Computed values

γ-tellurium(IV) oxide, +2% uniaxial strain along [001] by mBJ → mean electron effective mass 0.84 electron masses
CClN in Pmmn by r2SCAN+D3(BJ) → mean electron effective mass 0.94 electron masses
C46H26Br6N8O12 in P-1, at 2 GPa by SOGGA (remark: doubtful) → mean electron effective mass 4.70 electron masses
strontium silicofluoride (SrSiF<sub>6</sub>) in R-3 by DFT-PBEsol → mean electron effective mass 0.56 electron masses